Simulation summary

crystal & symmetry & method & result \\
\hline
Na2BiSnCl8 & P2/m & r2SCAN+rVV10 & net magnetization 0.0 μ_B/atom \\
CaY5Al4 & P4/mmm & r²SCAN & volume-normalized absorption cross section of a small nanosphere in water (400–700 nm) 16 μm²/μm³; volume-normalized absorption cross section of a small nanosphere in water (700–1350 nm) 4.3 μm²/μm³ \\
C15H10ClNO & P-1 & r2SCAN+rVV10 & CBM effective mass 5.80 mₑ \\
Mg5In4 & I4/mmm & r²SCAN & volume-normalized absorption cross section of a small nanosphere in water (400–700 nm) 4.5 μm²/μm³; volume-normalized absorption cross section of a small nanosphere in water (700–1350 nm) 1.5 μm²/μm³ \\